Calculated properties

| Compound | Symmetry | Method | Result |
|---|---|---|---|
| W<sub>2</sub>Co<sub>3</sub>Al | Cmmm | r²SCAN | computed band gap 0.00 eV |
| Zn<sub>4</sub>SeS<sub>3</sub>F<sub>4</sub> | P1 | r²SCAN | volume 20.1 Å³/atom |
| Nb<sub>2</sub>W<sub>2</sub>CN | I-4m2 | GGA-PBEsol | density of states within about 0.2 eV of the Fermi level 0.397 states/eV per atom; shear modulus (Hill average) 168.5 GPa; Young's modulus (Hill average) 426.3 GPa; elastic constant C11 642.3 GPa; elastic constant C12 127.4 GPa; elastic constant C13 186.2 GPa |
| InAl<sub>2</sub>P<sub>2</sub>As | Imm2 | GGA-PBEsol | transverse speed of sound in a polycrystal 3.218 km/s; elastic Debye temperature 376.9 K |